compound	space group	theory	remark	E<sub>form</sub> [eV atom⁻¹]
tetragonal TiTaNbRu<sub>3</sub>	P4mm	PBEsol	-	-0.4
orthorhombic FrAg<sub>4</sub>Br<sub>5</sub>	Immm	PBEsol+SOC	doubtful: it includes the strain energy of another functional's geometry	-0.6